{"compound": "trigonal ScGe₂BiSe₅", "space_group": "P3m1, trigonal", "system": "Ag-for-Ge substitution (site 2 of 2), sublattice concentration 1/8", "method": "vdW-DF3-opt2", "DOS within ~0.4 eV of EF [states/eV per atom]": 0.160}
{"compound": "trigonal Sr₃RhIn₃Sn₂", "space_group": "P31m, trigonal", "system": "neutral vacancy on the In sublattice, supercell of 27 atoms", "method": "HSE06", "remark": "doubtful: the average over energy may be far from the value at the Fermi level itself, and can even change the other way", "DOS within ~0.4 eV of EF [states/eV per atom]": 0.427}
{"compound": "cubic Sr₃ZnN", "space_group": "Pm3̄m, cubic", "system": "neutral vacancy on the Zn sublattice, supercell of 35 atoms", "method": "HSE06", "DOS within ~0.4 eV of EF [states/eV per atom]": 0.567}
{"compound": "Ca3Pd2", "space_group": "R-3", "system": "neutral Pd-on-Ca antisite (10-fold site), 30-atom cell", "method": "BEEF-vdW", "DOS within ~0.4 eV of EF [states/eV per atom]": 0.444}